Calculated properties

Compound; Case; Functional; Remark; Bader atomic charge q(Ir) in the electronic ground state [e]; Ir Bader charge (core-hole state, incl. hole charge) [e]
pristine Ir(111); "surface Ir atom (bonded to 9 Ir, and to B of the adsorbate; 0.1 Å above the adsorbate-free surface's top heavy atom) beside reacted BMe3 (split into C2H6B (on Ir) and CH3 (on Ir)), coverage 0.98 per nm²"; r2SCAN on r2SCAN+rVV10 geometries; other products may be lower; -0.19; -0.34